- PtTh2N2 (P-3m1): r²SCAN+D4 crystal density 11.70 g/cm³
- Cu2CdGe3S8 (P2): DFT-HSE06 calculated band-gap energy 2.03 eV
- NaLi2Sc4W3Mo2Co2 (P4/mmm, tetragonal): DFT-PBEsol heat of formation -0.07 eV atom⁻¹
- Li6MgTe4 (Fd-3m, cubic): r²SCAN+rVV10 vertical energy gap from the conduction band edge to the next band up 0.00 eV, closest approach in energy of the top valence band to the next lower band around the VBM 0.00 eV, hole effective mass in the lightest direction 0.92 m0, m_h* along the heaviest direction 0.92 m0, energy separation between the VBM and the opposite-spin valence band edge 0.00 eV, energy separation to the next band at the valence band maximum 0.00 eV
- BeCo23O24 (Cm): r²SCAN+U highest magnetic moment on any atom 2.59 μB, saturation magnetisation μ_0M_s 0.08 T
- Ba8La6H32Se (R-3, rhombohedral): r²SCAN+rVV10 average volume per atom 15.9 Å³ per atom
- AuSbF6 (P-1, triclinic): r²SCAN+rVV10 net magnetic moment μ 0.00 μB/atom
- Mg9V2O12 (C2/m): DFT-HSE06 calculated band-gap energy 2.94 eV
- Sc2ON (I41/amd), (100) surface: DFT-r2SCAN γ_surf 1.39 J/m2
- monoclinic lanthanum tantalate (P21/c, monoclinic): DFT-r2SCAN crystal density 7.78 g/cm³, formation energy ΔE_cp relative to the most competing phases -56 meV per atom, energy of cohesion 7.37 eV atom⁻¹
- Ta2Re3Si (P63/mmc, hexagonal): DFT-r2SCAN crystal density 16.83 g/cm³, formation energy ΔE_cp relative to the most competing phases 181 meV per atom, energy of cohesion 7.47 eV atom⁻¹, electronic density of states at the Fermi level N(E_F) 0.88 per eV per atom
- Ge7OsSi8S32 (P-4, tetragonal): r²SCANh heat of formation -0.54 eV atom⁻¹